r2SCAN run on VCoLi2F7 (Imma, No. 74) finished: total magnetic moment per atom = 0.09 μ_B/atom
LDA run on CuCo (R-3m, No. 166), uniaxial strain ∥ [11-20]: +1.5%, transverse dimensions constant finished: total magnetic moment per atom = 0.78 μ_B/atom
rev-vdW-DF2 run on NiFeCl4 (C2/m, No. 12), uniaxially strained by -0.8% along [010] finished: total magnetic moment per atom = 1.00 μ_B/atom
PBE run on TiFeSn3 (Cmce) finished: total magnetic moment per atom = 0.43 μ_B/atom
rev-vdW-DF2 run on SnReSe4 (P2/m), at 0.5 GPa finished: total magnetic moment per atom = 0.00 μ_B/atom
LDA run on FeLi6Cl8 Suzuki phase finished: total magnetic moment per atom = 0.27 μ_B/atom
PBEsol run on NiPt2Fe (P4/mmm, No. 123), at 4.5 GPa finished: total magnetic moment per atom = 1.20 μ_B/atom
WC run on InCe3O (Pm-3m, No. 221) finished: total magnetic moment per atom = 0.27 μ_B/atom
LDA run on CrTi2HfN4 (P2/m), +1.6% biaxial strain in the (001) plane finished: total magnetic moment per atom = 0.13 μ_B/atom
PBE run on MnNaKSb (P21/m, No. 11) finished: total magnetic moment per atom = 0.00 μ_B/atom
PBE run on Al3Cu4PtRu4 (Cm, No. 8), (001)-plane biaxial strain: -1% finished: total magnetic moment per atom = 0.05 μ_B/atom
PW91 run on PdCo2 (Immm, No. 71), (001)-plane biaxial strain: +3% finished: total magnetic moment per atom = 1.28 μ_B/atom